DFT results

When a-InGaZnO$_{4}$ (cooled at 270 K/ps) with interstitial H (Δμ = 0 relative to ½H$_{2}$, E$_{F}$ = CBM, sample 6 with 168 atoms) is calculated with DFT (r2SCAN) (remark: a learned potential made the glass; not checked against measurements), the E$_{form}$ (q = +1, most stable site) is -1.34 eV and the most-stable-site formation energy (charge -1, only hydridic H counted at -1) is 0.92 eV.